At the a learned potential, harmonic, on a structure that the potential relaxed and DFT didn't level, NaBeP (P63/mmc) shows a wavenumber of the lowest-lying q = 0 optical phonon computed with an ML potential (negative for an unstable mode) of 106 cm⁻¹, a highest Γ-point phonon frequency without LO-TO splitting (machine-learning potential) of 661 cm⁻¹, a lowest phonon frequency at cell-doubling wavevectors from a machine-learning potential (negative if imaginary) of 63 cm⁻¹, an imaginary soft-mode frequency from an ML potential (most negative value, 0 if none) of 0 cm⁻¹, a maximum phonon frequency (machine-learning potential) of 720 cm⁻¹ and a mean phonon frequency ⟨ω⟩ (MLIP) of 313 cm⁻¹.
According to the RPA on the bulk modulus (on r2SCAN's orbitals), cubic RbSrCl3 has a RPA bulk modulus of 24 GPa.